Relaxed structures from a DFT study of the gas-phase ligand exchange WH3Cl3 + BH3 → WH4Cl2 + BH2Cl

They can include metastable forms and fragments. Learned potentials proposed many of the starting structures.

The products' complex (1 B, 3 Cl, 6 H and 1 W atoms, singlet), relaxed in ωB97X-D3(BJ):
11
pbc="F F F"
W -0.272 0.154 0.609
Cl -2.492 0.652 0.765
Cl -0.189 1.829 -1.524
Cl 1.041 1.432 1.97
H -0.347 -0.727 2.014
H 0.739 -1.156 0.859
H -0.962 -1.352 0.703
B 0.518 0.13 -1.47
H 1.307 0.088 -0.451
H -0.391 -0.723 -1.046
H 1.048 -0.326 -2.429

The reactants' complex (1 B, 3 Cl, 6 H and 1 W atoms, singlet), relaxed in ωB97X-D3(BJ):
11
pbc="F F F"
W -0.384 -0.398 -0.345
Cl -1.398 -2.454 -0.512
Cl -2.592 0.392 -0.349
Cl 0.119 0.383 -2.441
H 0.527 -1.447 0.572
H 0.849 -1.381 -0.92
H 1.319 0.234 0.142
B 0.614 1.076 0.845
H -0.097 1.616 -0.021
H -0.194 0.249 1.419
H 1.238 1.729 1.609
